Calculated properties

A surface Ru atom (bonded to 9 Ru, and to C of the adsorbate; level with the adsorbate-free surface's top heavy atom; one of 3 alike) beside intact adsorbed CH3 on clean Ru(0001) surface (θ = 0.99 nm⁻²) was studied in r2SCAN on r2SCAN+rVV10 geometries, where its ground-state Bader charge of Ru equals 0.06 e and its q_Bader(Ru) with the core hole (hole charge included) equals -0.22 e.